amorphous In-Ga-Zn oxide (In:Ga:Zn = 2:3:1), Ga atom (neighbours O at 1.81, 1.83 and 1.88 Å; H at 1.56 Å; nearest metal Ga at 2.78 Å; 1.56 Å from the defect) at interstitial H (charge -1; as H on metal; nearest metals Ga at 1.6 Å, Ga at 2.3 Å, Ga at 2.5 Å, Ga at 2.7 Å and Ga at 3.0 Å)
functional: HSE06 on r2SCAN geometries
remark: such values missed their lab check; a learned potential made the glass; usually not the lowest form at this charge
⁷¹Ga NMR quadrupolar coupling parameter C_Q: -18.3 MHz
electric field gradient asymmetry parameter: 0.55

AlAs:Ge (F-43m, [Ge] = 1.4×10²¹ cm⁻³, 6.25% of the As sublattice), periodically repeated neutral dopants, lattice constants fixed at the undoped r2SCAN values, no SOC
functional: HSE06 on r2SCAN geometries
remark: not checked against measurements
free-hole-to-acceptor ratio p/NA: 1
calculated undoped host band gap: 2.085 eV

α-AlF3(01-12) at its sixfold site, reaction Al* + 3 F* + HCl(g) → Al vacancy + AlF2Cl(g) + HF(g) at a top Al atom (originally bonded to 6 F), 1.92 nm² cell
functional: RPBE//r2SCAN+rVV10
remark: r2SCAN+rVV10 missed its lab check on which materials etch
energy of the overall reaction per atom removed: 3.51 eV

carbon-doped polar orthorhombic HfO₂ (space group Pca2_1), C on 3.12% of anion sites, compensating V_O on 3.12% of O sites, polar–spacer layer exchange pathway, uniform ferroelectric switching in a Hf₃₂C₂O₆₀ supercell at zero stress
functional: r²SCAN
remark: the same calculation in r2SCAN+rVV10 missed its lab check; an electronic state is unsure; real films switch at far lower fields
intrinsic coercive field from max. dE/dP along the path, forward switching: 21.5 MV/cm
homogeneous-switching coercive field from the path's steepest slope, backward: 11.2 MV/cm

zinc telluride, P_Te-Al_Zn pair, trigonal C_3v center, charge q = 0
functional: HSE06 at r2SCAN's lattice
remark: the defect has a further local mode, which wasn't calculated; further local modes may be missing
Al–P bond length at the defect (64-site supercell, single k-point): 2.337 Å

amorphous InGaZnO₄ with a surface OH density of 6.9 nm⁻², gain peak (mostly the umbrella of CH3 bonded to Si) in the infrared difference spectrum (after less before, reacting groups only, field normal to the surface, 20 cm-1 line width) of the step O-H* + O-SiMe2(NMe2)* → (O)2SiMe2* + HNMe2 (earlier: SiMe2(NMe2)2 binds at O-H and loses NMe2 as HNMe2), simulation cell of 1.2 nm²
functional: r2SCAN+rVV10
remark: not checked against measurements; one small patch, and a learned potential made the glass; the product may have lower forms
increase in infrared intensity per cell (equivalent single line of the same height): 5.4 km/mol

wurtzite ZnO [P63mc], Cu on Zn's site next to Ga on Zn's site, charge +1, spin 1/2, about C1 symmetry, nucleus: Zn with 4 O at 1.96 to 1.99 Å, 3.17 Å from the atom with the most spin
functional: PBEsol on HSE06 geometries
remark: the isotropic part lacks core polarization
a_iso(⁶⁷Zn): -2.05 MHz
⁶⁷Zn dipolar hyperfine coupling T (A∥ = a_iso + 2T): -0.55 MHz

the aqueous cleavage of the Si-O bond of Si-OH at a corner of the cage Si4O6, whose other corners bear H (a cluster model of SiO2) by water (helped by H3PO4), 3 further explicit waters, etchant at 1 mol/L, associative path
functional: ωB97M-V/SMD//B3LYP-D4
remark: this method missed its lab check; a structure keeps a stray imaginary mode
Δ‡G at 25 °C (greatest increase from the reactants or any preceding local minimum): 58.9 kJ/mol
log10(k_Eyring/s⁻¹) per bond at 25 °C with 1 mol/L etchant: 2.5
per-bond log_10(k_TST/L mol⁻¹ s⁻¹) at 25 °C in the dilute limit: 2.5

wurtzite GaN [P63mc], Sb on Ga's site, charge +1, 1 unpaired electron, no free-carrier scattering, 1e20 defects/cm³, averaged over directions
functional: PBEsol (partly with r2SCAN force constants) + T-matrix and Boltzmann transport
remark: the same calculation in r2SCAN missed its lab check on dopants that give free carriers; leaves out scattering by the defect's spin or reorientation
κ_lat at 300 K with the defects modeled as pure mass disorder: 155 W/(m K)

α-cristobalite SiO₂(101) surface with 2.4 OSi(CH3)3 and 2.4 OH groups per nm², N atom (in a molecule with no bond to the surface; bonded to 2 C and Hf; one of 3 alike) of intact adsorbed HfCp(NMe2)3, surface coverage 0.61 nm⁻²
functional: r2SCAN+rVV10
remark: one of several forms of this termination
minimum N–C bond length: 1.45 Å
d_max(N–C): 1.46 Å
N–Hf bond length: 2.07 Å
vertical distance above the highest heavy atom of the adsorbate-free surface: 3.0 Å

1.4×10²¹ cm⁻³ Mg-doped GaAlAs₂ (P-4m2 host, Ga-site dopant fraction 12.5%), non-SOC calculation, ordered alloy host at its undoped r2SCAN lattice constants, periodic neutral impurity array
functional: LAK on r2SCAN geometries
remark: not checked against measurements
shift with doping of the lowest-lying state of the split conduction band minimum (CBM): 0.059 eV
spectral weight of the lowest CBM-derived level: 49 %
shift of the second-lowest split CBM level upon doping: 0.423 eV
spectral weight (split conduction band edge, 2nd-lowest level): 36 %

beta-gallium(III) oxide, Ti_Ga-Al_Ga pair, charge 0, spin 1/2, on the Ga site with 6 O at a mean 2.00 Å and the Ga site with 6 O at a mean 2.00 Å, about C1 symmetry, nucleus: O with 2 Ga at 1.82 to 1.93 Å and 1 Ti at 2.01 Å, 2.01 Å from the atom with the most spin
functional: PBEsol on HSE06 geometries
¹⁷O isotropic hyperfine coupling constant: 0.64 MHz
anisotropic ¹⁷O hyperfine coupling constant b (A∥ = a + 2b): -1.75 MHz
local spin population from Voronoi analysis: 0.014 electrons

reaction Al(MeCp)Cl2* → Al(MeCp)Cl* + Cl* on Al-terminated D023-ZrAl3(110)
functional: optB88-vdW//rev-vdW-DF2
remark: this method puts whole depositions too far uphill
reaction energy with each species adsorbed separately: 0.02 eV

one additional C atom incorporated in an amorphous WN matrix, one supercell, at the highest saddle point of the lowest-barrier percolating path, neighbors N 1.81, W 2.02, W 2.06, W 2.08, W 2.14, W 2.28 Å, no zero-point energy
functional: PBEsol on rescaled r2SCAN geometries
remark: not checked against measurements; an unconverged hop may be higher; for H in metallic glasses such barriers are mostly above the measured ones; a learned potential made the glass
solution energy plus diffusion barrier per atom, from diamond: 3.41 eV

single Ru adatom on monolayer h-BN under 1.5% of biaxial tension
functional: transition-state theory on HSE06//r2SCAN+rVV10 with r2SCAN+rVV10's prefactor
remark: the same calculation in r2SCAN+rVV10 missed its lab check on barriers
rate constant k_hop(25 °C) per path, easiest direction: 5.6e+06 s⁻¹
rate constant k_hop(100 °C) per path, easiest direction: 8e+07 s⁻¹
rate constant k_hop(250 °C) per path, easiest direction: 1.7e+09 s⁻¹
rate constant k_hop(400 °C) per path, easiest direction: 8.9e+09 s⁻¹

N₂O(a) → NO(a) + N(a) on Ru(0001) precovered with 1.3 2,3-dimethylbutadiene/nm², 1.59 nm² cell, dmbd: 2,3-dimethylbutadiene
functional: r2SCAN+rVV10//rev-vdW-DF2
remark: the same calculation in rev-vdW-DF2 missed its lab check on clean surfaces' barriers; the top lies below the separated reactants or products
activation barrier relative to the adsorbed reactant: -0.01 eV
Ea of the reverse step, with the products adsorbed apart as the reference: 2.32 eV
ETS relative to the gas-phase reactant: -1.55 eV